Calculated properties

Crystal  Symmetry  System  Theory  Remark  Result
In2SbBi  -  slab model of the (11-20) surface, slab thickness ca. 7 Å, Miller indices {110} in the underlying cubic lattice, As substitution at the outermost Bi positions  HSE06  -  ionization energy 5.0 eV
SnHfO4  P2_1/c  (001)-oriented surface, 10.7 Å slab  r2SCAN+rVV10  -  electron affinity (EA) 4.0 eV
MoWNbSi6  Imm2  -  PBE  -  lattice parameter a 3.237 Å; b-axis length 7.990 Å; lattice constant c 9.748 Å
ordered Si1.5Ge0.5C  Cc  (010)-oriented surface, 15.1 Å slab  PBE+D3(BJ)  doubtful: it includes the strain energy of another functional's geometry  surface energy 1.7 J/m^2
CuCoHf2Ge2  R3m  (11-20)-oriented surface, 8.2 Å slab  HSE06  doubtful: the step to a band edge, which was taken from another method's bands, may not hold here  ionization energy 4.2 eV
Cd3SSeTe  P3m1  neutral sulfur vacancy defect, 24-atom supercell, elemental reference states  r2SCAN  -  E_f 3.1 eV
ordered In0.25Al0.75As  Cm  (010)-oriented surface, 4.1 Å slab  PET-OMat-S+D3(BJ) (machine-learned potential)  -  surface energy 0.7 J/m^2
InAlSc4N6  C2/m  (010)-oriented surface, 14.1 Å slab  PET-OMat-S (machine-learned potential)  -  surface energy 2.4 J/m^2